Simulation summary

MoSi2 on top of Si(110), with Al segregation was studied in r2SCAN with HSE06 band edges (remark: this method failed its lab check), where its n-type Schottky barrier height equals 0.53 eV and its p-type Schottky barrier height equals 0.59 eV.

When Pt on ZnO is measured, the Schottky barrier for electrons is 0.72 eV ((000-1) face, O-polar, ideality factor 1.2, C-V). Pt on top of ZnO(000-1) was studied in r2SCAN with HSE06 band edges (remark: this method failed its lab check), where its n-type Schottky barrier height equals 0.56 eV and its p-type Schottky barrier height equals 1.94 eV.

Within r2SCAN+rVV10 with HSE06 band edges, a film of cubic RuAl(110) on trigonal SrMg2Sb2(0001) (remark: this method failed a lab check: a barrier's change between two metals on one substrate) is found to have an n-type Schottky barrier height of 0.54 eV and a p-type Schottky barrier height of 0.75 eV.

Within r2SCAN+rVV10 with HSE06 band edges, a film of orthorhombic Mo2C(101) on t-HfO2(101) (remark: this method failed a lab check: a barrier's change between two metals on one substrate) is found to have an n-type Schottky barrier height of 2.61 eV and a p-type Schottky barrier height of 3.69 eV.